Computed values

[PBEsol+DMFT] Cu4NbPd [F-43m]: calculated bandgap energy = 0.00 eV
[r2SCAN meta-GGA] Cr3V2 [I4/mmm]: a-axis length = 2.878 Å, c = 14.46 Å, ρ_calc = 7.151 g/cm³, average nearest-neighbor distance = 2.471 Å, min. Cr–1NN distance = 2.440 Å, d_max from Cr to its first coordination shell = 2.530 Å
[rSCAN] Au2GeTe4Zn [I-42m]: density of states N(E) averaged over approximately E_F ± 0.2 eV = 0.144 states/eV per atom
[HSE06 hybrid DFT] AlAs4GaIn4Sb2 [P1]: calculated smallest direct gap = 0.429 eV